First-principles data

At the r²SCAN+rVV10 level, RbY2CuS4 (space group Cmcm) shows a heat of formation of -2.01 eV per atom.
According to revPBE, trigonal ZrSSe (space group P3m1) has a computed Eg^dir of 1.145 eV.
According to revPBE, trigonal YPb₂Ge₂ (space group P3̄m1) has a mean atomic volume of 29.8 Å³ per atom.
According to PBE, Pt2LaZn (space group P4/mmm) has a θD^el of 174.5 K.
At the LDA level, orthorhombic Mo₂SeTe₃ (space group Imm2) (biaxially strained by -1% in the (010) plane) shows a mean atomic volume of 23.0 Å³ per atom.
According to HSE06@PBE, MgZn2Te3 (space group P3m1) has a computed Eg^dir of 2.230 eV.
At the revPBE level, trigonal MgZn₂S₂Se (space group P3m1) (biaxially strained by +3% in the (0001) plane) shows a strain energy Es of 13.87 meV atom⁻¹ and a mean in-plane stress σ∥ (positive = tensile) of 3.145 GPa.
At the LDA (VWN) level, Al2AsN (space group P4/mmm) (-3% uniaxial strain along [100]) shows a DOS within ~0.2 eV of EF of 0.146 states/eV per atom.
According to PET-OMat-S (machine-learned potential), rhombohedral Pb₂Cd₂SnTe₅ (space group R3m) (+1.5% (0001) biaxial strain, out-of-plane dimension fixed) has a strain energy Es of 3.416 meV atom⁻¹ and a mean in-plane stress σ∥ (positive = tensile) of 1.052 GPa.
According to PBE, hexagonal BaSrZr₂S₆ (space group P6̄m2) has a length of lattice vector a of 6.847 Å, a unit-cell parameter c of 6.242 Å, a ρ_calc of 3.929 g/cm^3, an average nearest-neighbor distance ⟨dNN⟩ of 2.733 Å, a shortest S–neighbor distance in the first coordination shell of 2.561 Å and a longest S–neighbour distance in the first coordination sphere of 2.561 Å.
At the PBE level, Ba2NF (space group P-3m1) (+3% biaxial strain in the (0001) plane) (remark: without LO-TO splitting) shows a highest optical phonon frequency at Γ of 385 cm-1.
According to HSE06, SrFI (space group P4/nmm) has a computed Eg^dir of 5.410 eV.
According to PBE, orthorhombic MgZn₃O₄ (space group Pmm2) ([100] axis strained uniaxially by -1.6%) has a longest Zn–neighbour distance in the first coordination sphere of 2.003 Å and an average transverse strain of 0.549 %.
According to PET-OMat-S (machine-learned potential), hexagonal Hf₄AlGeC₂ (space group P6̄m2) has a C44 of 104.7 GPa.
According to r2SCAN, tetragonal Cs₂BaV₄O₁₂ (space group P4/mmm) has a largest local magnetic moment (spin contribution) of 0.000 Bohr magnetons.
At the PET-OMAD-S (machine-learned potential) level, trigonal Ta₂V₃MoC₆ (space group P3m1) shows a mean atomic volume of 9.7 Å³ per atom.
According to HSE06@PBE, a sheet of WAsBr (+0.5% biaxial strain in its plane) has a computed VBM–CBM gap of 1.39 eV.
When unstrained BP (adamantine, F-43m) is measured, the band gap is 2.0 eV (300 K). According to HSE06@PBE, hexagonal BP (space group P6̄m2) (+2% (0001) biaxial strain, out-of-plane dimension fixed) has a computed VBM–CBM gap of 1.11 eV.
At the LAK level, orthorhombic Ga₆AlSb₇ (space group Imm2) (at a pressure of 3 GPa) shows a harmonic average of the effective mass of holes over crystal directions of 0.097 m₀.
According to LDA, lacunar spinel Mo₄AlS₈ (space group F4̄3m) (remark: doubtful: the smearing may have much effect on the result) has a largest local magnetic moment (spin contribution) of 0.000 Bohr magnetons.
According to r²SCAN+rVV10, tetragonal K₅Sr₂Bi₃ (space group I4/mmm) has a harmonic average of the effective mass of holes over crystal directions of 0.424 m₀.
According to r2SCAN, ScBa2TaO6 (space group Pmm2) has a mean atomic volume of 14.1 Å³ per atom.
At the AM05 level, HfNb3N4 (space group R-3m) shows a DOS within ~0.2 eV of EF of 0.395 states/eV per atom.
According to PBEsol, Li2NbOsO6 (space group R3) (-1.2% biaxial strain in the (0001) plane) has a computed VBM–CBM gap of 0.00 eV.
According to GFN1-xTB (tight binding), WTiMo2S8 (space group P-6m2) (remark: doubtful: it relaxed to a cell whose proportions differ from the given one's by over 8%) has a C33 of 82.66 GPa, a C44 of 4.37 GPa and a polycrystalline Poisson's ratio ν (Hill average) of 0.327.
At the PBE+D3(BJ) level, monoclinic MgSn₅O₆ (space group Pm) (at a pressure of 7.5 GPa) (remark: doubtful: the gap is so narrow that the bands may be inverted) shows a harmonic average of the effective mass of holes over crystal directions of 0.739 m₀.
According to PBE+U, orthorhombic Na₆VO₅ (space group Cmcm) has a largest local magnetic moment (spin contribution) of 1.020 Bohr magnetons.
According to Stillinger-Weber (force field), a sheet of WMoS4 (+1.5% uniaxial strain in its plane, at right angles to a shortest lattice vector, other dimensions held) has a strain energy Es of 2.254 meV atom⁻¹ and a uniaxial stress (tension positive) of 1.688 N/m.
At the GFN1-xTB (tight binding) level, beta-SiC shows a total-energy difference E − E_R3m of -18.98 meV atom⁻¹.
At the PBEsol level, BaPd2PAs (space group P4mm) shows a DOS within ~0.2 eV of EF of 0.358 states/eV per atom.
At the PBE level, NbW2Mo (space group C2/m) (C2/m order with 44% unlike pairs) shows a mean atomic volume of 16.5 Å³ per atom.
According to PBE+D3, tetragonal SnSiC₂ (space group P4̄m2) (remark: doubtful) has a mean atomic volume of 13.0 Å³ per atom.